Simulation summary

[HSE06] diamond cubic Si in Fd-3m, Sn on Si's site next to a vacancy of Si, charge -1, spin 1/2, about C2h symmetry, nucleus: Si with 4 Si at 2.35 to 2.36 Å, 3.9 Å from the atom with the most spin, mean of 4 alike (remark: sensitive to the k-mesh; the isotropic part lacks core polarization): principal ²⁹Si hyperfine value (smallest in size) = -5.72 MHz, principal ²⁹Si hyperfine value (middle in size) = -5.91 MHz, principal ²⁹Si hyperfine value (largest in size) = -12.8 MHz